DFT results

## CaPtPdIn intermetallic (F-43m), (110) face, slab thickness = 4.7 Å
DFT (PBEsol) results
work function: 3.12 eV

## cesium platinum oxide (Cs4PtO4) (C2/m), (010) face, slab thickness = 13.2 Å
SG4 results
remark: doubtful: it includes the strain energy of another functional's geometry
surface energy: 0.39 J/m2

## Nb5Pt4Cu intermetallic (P4/mmm), (110) face, slab thickness = 5.9 Å
DFT (PBEsol) results
surface energy: 2.54 J/m2

## yttrium hexaboride (YB6) (Pm-3m)
DFT (r2SCAN) results
volume: 9.8 Å³/atom

## molybdenum zinc indium fluoride (MoZnInF6) (P312), (11-20) face, slab thickness = 5.5 Å
hybrid DFT (HSE06) results
largest spin moment on one atom: 1.855 μB

## magnesium germanium arsenide (MgGeAs2) (I-42d), phosphorus incorporated on the germanium sublattice, 1 of 8 replaced
DFT (r2SCAN) results
lattice constant a: 5.964 Å
lattice constant c: 11.09 Å
mean distance from the doped site to its 4 nearest neighbours: 2.414 Å
change in volume per atom: -0.049 %

## AgAsS(001) surface (Pnma), slab thickness = 8.9 Å
DFT (PBEsol) results
work function: 4.75 eV

## SrCa8Mg4 intermetallic (C2/m)
hybrid DFT (HSE06) results
density of states within about 0.4 eV of the Fermi level: 0.780 states/eV per atom